Calculations on ZrCo2Si2 (I4/mmm) with LDA yield a near-Fermi-level density of states (DOS, window half-width ≈ 0.4 eV) of 0.581 states/eV per atom. With r²SCAN, we obtain for Ca2FeRh3 (R-3m) (remark: not the ground state) a near-Fermi-level density of states (DOS, window half-width ≈ 0.4 eV) of 0.719 states/eV per atom and a max. atomic spin moment ms of 3.121 Bohr magnetons.